Compound  System  Functional  Work function Φ [eV]
TaWMo  (100)-oriented film, about 8 Å thick (on the ordered crystal's own axes), with Re for the outermost Mo  DFT-r2SCAN  4.11